## zinc-blende GeSi in F-43m, Nb on Si's site, ordered model, charge -1, 2 unpaired electrons
PBEsol results
remark: from a small supercell, whose images affect the defect strongly
distance from Nb to Ge (the 4 nearest Ge): 2.51 Å
stretching force constant between Nb and Ge (the 4 nearest Ge): 9.4 eV/Å²